The recoil ejection of ZrBr3 from the surface of originally bare monoclinic ZrO2(-111) on which O has been replaced by 2 Br at 6.8 per nm² (kick along the outward normal to the group ZrBr3 as a whole, which has 3 Zr-Br bonds to the surface and whose Zr lies 2.12 Å below the highest atom, 1.33 nm² cell at 0 K) was studied in RPBE on r2SCAN geometries (remark: not checked against measurements), where its energy to remove a neutral ZrBr3 fragment to infinity without any relaxation equals 3.27 eV.
the exchange reaction ScBr3(g) + Ga(CH3)3(g) → Sc(CH3)Br2(g) + Ga(CH3)2Br(g) was studied in collision-limit rate theory on r2SCAN-D4//ωB97X-D3(BJ) (remark: not checked against measurements; no saddle was found, and the real rate may be far lower), where its log10 of an upper limit on the rate constant (cm³ molecule⁻¹ s⁻¹) at 100 °C in the high-pressure limit equals -16.5, its log10 of an upper limit on the rate constant (cm³ molecule⁻¹ s⁻¹) at 200 °C in the high-pressure limit equals -14.7, its log10 of an upper limit on the rate constant (cm³ molecule⁻¹ s⁻¹) at 300 °C in the high-pressure limit equals -13.5 and its log10 of an upper limit on the rate constant (cm³ molecule⁻¹ s⁻¹) at 400 °C in the high-pressure limit equals -12.6.